Calculated properties

Ca2Pd2Zn in Immm, +1.8% shear strain between [010] and [100] / r²SCAN / mean distance to the nearest neighbour 2.743 Å / shortest distance from Ca to its first shell of neighbours 3.012 Å / longest distance from Ca to its first shell of neighbours 3.707 Å
PbMoF6 in P312, -1.5% uniaxial strain along [0001] / HSE06 / volume 18 Å³/atom
Cd4HgSTe4 in R3m / PBEsol / calculated band gap 0.0 eV
COSe in R3m / rVV10 / volume 22 Å³/atom